crystal & system & method & remark & result \\
\hline
Mo(NH)F3* → Mo(HF)NF2* on the Mo/N-terminated β-Mo2N(001) surface & - & rev-vdW-DF2 & - & breaking N-H bond distance at the TS 1.34 angstrom; F–H distance in the transition state, forming bond 1.14 angstrom; modulus of the imaginary harmonic frequency of the transition structure on a rigid slab 772 1/cm; transition-state net Bader charge of the adsorbate -1.12 e; zero-point energy contribution to the forward activation barrier -0.12 eV \\
the reaction Ta(NH3)Br3* → Ta(NH2)Br3* + H* on N-terminated ε-TaN(10-11) & - & rev-vdW-DF2 & - & breaking N-H bond distance at the TS 1.38 angstrom; modulus of the imaginary harmonic frequency of the transition structure on a rigid slab 1330 1/cm; transition-state net Bader charge of the adsorbate -0.35 e; zero-point energy contribution to the forward activation barrier -0.19 eV \\
the reaction Ti(CH3)(NH2)Cl3* → Ti(CH3)(NH)Cl3* + H* on N/Ti-terminated TiN(100) & - & rev-vdW-DF2 & - & breaking N-H bond distance at the TS 1.42 angstrom; modulus of the imaginary harmonic frequency of the transition structure on a rigid slab 1369 1/cm; transition-state net Bader charge of the adsorbate -1.00 e; zero-point energy contribution to the forward activation barrier -0.17 eV \\
the reaction NH3* → NH2* + H* on Mo(110) precovered with 4.5 N(CH3)2 per nm² & 1.12 nm² cell & rev-vdW-DF2 & the barrier may be too high, as the path starts above the reactants' lowest state; the layer rearranges into a higher form than its reference, and a lower one may exist & breaking N-H bond distance at the TS 1.30 angstrom; modulus of the imaginary harmonic frequency of the transition structure on a rigid slab 1207 1/cm; transition-state net Bader charge of the adsorbate -0.30 e; zero-point energy contribution to the forward activation barrier -0.16 eV \\